Calculated properties

At the vdW-DF3-opt2 level, Zn₄Mg₂Se₄TeS in No. 8 shows an enthalpy of formation of -0.83 eV atom⁻¹.

According to GGA-PBEsol, LuBiO3 in R3c has a calculated smallest valence-to-conduction band gap at the same k-point of 3.181 eV.

At the N12 level, the SnCoRuMn (110) surface in No. 216 (4.3 Å film) shows a magnetic moment of 0.92 μB/atom.

At the HSE level, Nb4Ir5 in I4/mmm (remark: doubtful: the cell's symmetry or starting geometry may have kept it from a lower structure) shows an enthalpy of formation of -0.64 eV atom⁻¹.